Simulation summary

We ran DFT-PBEsol on rhombohedral lutetium scandium hafnium nitride (Lu7ScHf6N14) (space group R-3) and found that its line resistivity at 8 nm linewidth and 300 K (square cross-section) is 27.4 μΩ·cm.